{"compound": "V2CS", "space_group": "R-3m", "method": "LDA", "electronic density of states near the Fermi level (within about 0.2 eV) [states/eV per atom]": 0.592, "average vF [10⁵ m/s]": 3.118}
{"compound": "intermetallic Pd₂NiAu₃Sn₆", "space_group": "#12", "system": "(110) surface plane, slab thickness = 4.0 Å", "method": "r²SCAN", "electronic density of states near the Fermi level (within about 0.2 eV) [states/eV per atom]": 0.454}
{"compound": "intermetallic Ca₃MgAg₂", "space_group": "#123", "system": "(110) surface plane, slab thickness = 10.3 Å", "method": "r²SCAN", "electronic density of states near the Fermi level (within about 0.2 eV) [states/eV per atom]": 0.771}
{"compound": "calcium yttrium selenide (Ca₄YSe₅)", "space_group": "#87", "method": "LDA", "electronic density of states near the Fermi level (within about 0.2 eV) [states/eV per atom]": 0.237}
{"compound": "intermetallic MnCo₅", "space_group": "#123", "method": "HSE06", "electronic density of states near the Fermi level (within about 0.2 eV) [states/eV per atom]": 0.288, "spin polarisation of the electronic states near the Fermi level [%]": -30.99, "largest on-site spin moment [μB]": 3.683}
{"compound": "yttrium hafnium phosphide (Y₅HfP₆)", "space_group": "#12", "system": "(010) surface plane, slab thickness = 11.7 Å", "method": "r2SCAN+SOC", "electronic density of states near the Fermi level (within about 0.2 eV) [states/eV per atom]": 0.208}
{"compound": "Ti3InS6", "space_group": "R-3", "system": "(11-20) surface, 5.8 Å film", "method": "r²SCAN", "electronic density of states near the Fermi level (within about 0.2 eV) [states/eV per atom]": 0.598}
{"compound": "intermetallic Mg₃Ir₂Ag", "space_group": "#123", "system": "(110) surface plane, slab thickness = 4.5 Å", "method": "HSE06", "remark": "doubtful", "electronic density of states near the Fermi level (within about 0.2 eV) [states/eV per atom]": 0.446}
{"compound": "TiPt2Zn2", "space_group": "C2/m", "system": "(001) surface, 4.4 Å film", "method": "PBEsol", "electronic density of states near the Fermi level (within about 0.2 eV) [states/eV per atom]": 0.669}
{"compound": "Pd₆Ge₂S", "space_group": "#189", "system": "(10-10) surface plane, slab thickness = 6.0 Å", "method": "r2SCAN+SOC", "electronic density of states near the Fermi level (within about 0.2 eV) [states/eV per atom]": 0.411}
{"compound": "lanthanum copper fluoride (LaCu₂F₆)", "space_group": "#12", "method": "HSE06", "electronic density of states near the Fermi level (within about 0.2 eV) [states/eV per atom]": 0.172, "spin polarisation of the electronic states near the Fermi level [%]": -100, "largest on-site spin moment [μB]": 0.444}
{"compound": "lanthanum hafnium arsenide (LaHfAs₂)", "space_group": "#166", "method": "PBEsol", "electronic density of states near the Fermi level (within about 0.2 eV) [states/eV per atom]": 0.397, "average vF [10⁵ m/s]": 6.144}
{"compound": "zirconium chromium boride (ZrCrB)", "space_group": "#129", "system": "(001) surface plane, slab thickness = 6.7 Å", "method": "r²SCAN", "electronic density of states near the Fermi level (within about 0.2 eV) [states/eV per atom]": 0.789}
{"compound": "intermetallic Pd₇In₃", "space_group": "#12", "system": "(010) surface plane, slab thickness = 8.2 Å", "method": "r²SCAN", "electronic density of states near the Fermi level (within about 0.2 eV) [states/eV per atom]": 0.391}
{"compound": "lanthanum cobalt carbide (LaCoC)", "space_group": "#14", "system": "(010) surface plane, slab thickness = 9.4 Å", "method": "PBEsol", "electronic density of states near the Fermi level (within about 0.2 eV) [states/eV per atom]": 0.546}
{"compound": "intermetallic LaRuZn", "space_group": "#189", "system": "(10-10) surface plane, slab thickness = 12.0 Å", "method": "r²SCAN", "electronic density of states near the Fermi level (within about 0.2 eV) [states/eV per atom]": 0.508}
{"compound": "intermetallic Ba₃Pd₇In₂", "system": "thin film exposing the (100) face, roughly 14 angstroms thick, using the ordered phase's crystallographic axes, outermost indium atoms replaced by gallium", "method": "HSE06", "remark": "doubtful: a label or description may not fit the structure that was computed", "electronic density of states near the Fermi level (within about 0.2 eV) [states/eV per atom]": 0.379}
{"compound": "Sc2Ag3", "space_group": "I4/mmm", "system": "(110) surface, 9.8 Å film", "method": "OFR2", "electronic density of states near the Fermi level (within about 0.2 eV) [states/eV per atom]": 0.823}
{"compound": "calcium gold tin nitride (Ca₄AuSnN₂)", "space_group": "#38", "method": "PBEsol", "electronic density of states near the Fermi level (within about 0.2 eV) [states/eV per atom]": 0.282}
{"compound": "intermetallic PdNiSn₂", "space_group": "#164", "system": "(11-20) surface plane, slab thickness = 8.0 Å", "method": "PBEsol", "electronic density of states near the Fermi level (within about 0.2 eV) [states/eV per atom]": 0.632}
{"compound": "intermetallic Pd₃Au₄", "space_group": "#71", "system": "(010) surface plane, slab thickness = 7.9 Å", "method": "PBEsol", "electronic density of states near the Fermi level (within about 0.2 eV) [states/eV per atom]": 0.757}
{"compound": "Sc5ZrSb6", "space_group": "C2/m", "system": "(010) surface, 18.4 Å film", "method": "PBEsol", "electronic density of states near the Fermi level (within about 0.2 eV) [states/eV per atom]": 0.352}
{"compound": "lanthanum aluminum telluride (La₆AlTe₂)", "space_group": "#189", "system": "(10-10) surface plane, slab thickness = 14.9 Å", "method": "r²SCAN", "electronic density of states near the Fermi level (within about 0.2 eV) [states/eV per atom]": 1.237}
{"compound": "Y3Sc7", "space_group": "C2/m", "system": "(010) surface, 9.4 Å film", "method": "LDA", "electronic density of states near the Fermi level (within about 0.2 eV) [states/eV per atom]": 2.477}